## trigonal Mg2HgS3 [P3m1, no. 156]
PET-OMat-S (machine-learned potential) results
bulk modulus: 53 GPa

## V2TaMn3 [P4/mmm]
MACE-MPA-0 (machine-learned potential) results
bulk modulus: 248 GPa